Simulation summary

Q: What does HSE06@PBE give for the Ga5AlN6(10-10) surface (space group P31m) (4.8 Å slab)?
A: The E_vac − E_CBM is 3.92 eV.

Q: What does GGA-PBE give for a neutral Cd vacancy in CdZnSn2O6 (space group R3) (40-atom simulation cell)?
A: The net spin magnetisation per cell is 2.001 Bohr magnetons and the maximum local spin moment is 0.186 Bohr magnetons.

Q: What does LDA give for a slab cut parallel to the (110) plane of CoAl (cobalt aluminide) (thickness of about 8 Å, with substitution of the outermost Al by Ru)?
A: The magnetic moment per atom is 0.49 μB per atom.

Task: estimate the RPBE result for Mg2AlInP2O10 (space group P21).
Answer: CBM effective mass 0.56 m_0

Task: estimate the GGA-PBEsol result for YHf2B6 (space group R-3m).
Answer: calculated bandgap 0.00 eV

Task: estimate the r2SCAN+D3(BJ) result for ordered W0.5Mo0.5Se2 (space group C2/m).
Answer: volume per atom 20.5 A^3/atom

Task: estimate the HSE06@PBE result for neutral antisite Zn on the Mg sublattice (site 1 of 2) in Mg2Cd4ZnHgTe8 (space group Imm2) (32-atom simulation cell).
Answer: calculated width of the largest electronic gap close to E_F 1.312 eV and calculated gap between the highest occupied and lowest unoccupied levels 1.312 eV

Task: estimate the MACE-MPA-0 (machine-learned potential) result for Zn5CdS2Se4 (space group R3).
Answer: elastic stiffness c44 20.79 GPa, frequency of the highest optical mode at Γ in the computed cell 262.5 cm-1, energy of mixing ΔE_mix (reference states: Cd3SSe2 and Zn3SSe2, both in space group R3) 14.9 meV atom⁻¹, ν (Hill average) 0.312, longitudinal wave speed c_L in a polycrystal 4.281 km s⁻¹ and S-wave velocity of the polycrystalline material 2.236 km s⁻¹

Task: estimate the MACE-MPA-0 (machine-learned potential) result for TaNb2AlCN3 (space group Pmm2) (remark: doubtful: the cell and its end members may not have kept one structure).
Answer: energy of mixing ΔE_mix (reference states: Nb3AlCN3 and Ta3AlCN3, both in space group Pmm2) 7.100 meV atom⁻¹

Task: estimate the GGA-PBE result for the L11 CoPt(11-20) surface (space group R-3m) (8.1 Å slab).
Answer: avg. NN distance r_NN 2.542 Å, z_max − z_min of the slab's atomic positions 6.735 Å and minimum nearest-neighbour distance 2.450 Å

Task: estimate the EAM (force field) result for the ordered W0.75Mo0.25(010) surface (space group Immm) (9.0 Å slab).
Answer: surface energy 2.46 J m-2

Q: What does MEAM (force field) give for MnFe6 (space group C2/m)?
A: The Voigt–Reuss–Hill shear modulus is 43.06 GPa, the aggregate Young's modulus Y (VRH) is 118.8 GPa, the ν (Hill average) is 0.379, the longitudinal wave speed c_L in a polycrystal is 5.325 km s⁻¹, the S-wave velocity of the polycrystalline material is 2.350 km s⁻¹ and the elastic Debye temperature θ_D is 346.2 K.

Task: estimate the GGA-PBE result for S on the Br site in YBi2O4Br (space group P4/mmm) (1 of 4 replaced) (remark: doubtful: it includes the strain energy of another functional's geometry).
Answer: substitution energy 2.56 eV

Q: What does SevenNet-0 (machine-learned potential) give for a neutral O vacancy (4-fold site) in Be4TeO7 (space group F-43m) (48-atom cell, from the pure elements)?
A: The defect formation energy is 6.08 eV.

Q: What does GGA-PBE give for Mn3VFe4Co4Si4 (space group P-43m)?
A: The magnetic moment per atom is 0.87 μB per atom.

Q: What does LDA give for the TiCu2(001) surface (space group Cmcm) (8.7 Å slab)?
A: The density of states N(E) averaged over approximately E_F ± 0.2 eV is 0.678 states/eV per atom.